One impact of a neutral 25 eV Ar atom on α-quartz SiO$_{2}$(0001), geminal silanol density 9.7 nm⁻², loaded with 2.8 nm⁻² HF (incident along the normal, on a line that passes 1.49 Å from H 2.4 Å above the top and 1.65 Å from O 1.6 Å above the top, slab at 0 K) was studied in r2SCAN molecular dynamics (remark: not checked against measurements; the total energy wasn't well conserved; one trajectory, not a mean), where its final kinetic energy of the scattered Ar atom equals 1.02 eV, its percentage of initial kinetic energy retained by the reflected argon equals 4.1 %, its kinetic energy of the H2O (loose before the impact) ejected from the front (the lower of its 2 distinct values) equals 0.19 eV, its kinetic energy of the H2O (loose before the impact) ejected from the front (the higher of its 2 distinct values) equals 0.33 eV, its rotational and vibrational kinetic energy of the H2O (loose before the impact) ejected from the front (as it comes clear, the lower of its 2 distinct values) equals 0.07 eV and its rotational and vibrational kinetic energy of the H2O (loose before the impact) ejected from the front (as it comes clear, the higher of its 2 distinct values) equals 0.14 eV. Within PBEsol ΔSCF on r2SCAN+rVV10 geometries, a surface Ni atom (bonded to H and 5 Si, and to Si of the adsorbate; 0.1 Å above the adsorbate-free surface's top heavy atom) beside intact adsorbed SiH2(NHtBu)2 on bare NiSi(010), in the setting Pnma, whose b is the shortest axis (coverage 0.44 per nm²) (remark: its lab check passed, but had no case like this; the thin slab distorts; the surface is metastable, as it has a lower form) is found to have a Ni 2p3/2 BE shift from the substrate signal of -0.24 eV.